We ran DFT-PBEsol on lithium iodide (Fm-3m, cubic) and found that its hole eff. mass (directional harmonic avg.) is 0.758 m0.
We ran MS2 on Li3Sb (Fm-3m) and found that its hole eff. mass (directional harmonic avg.) is 0.295 m0.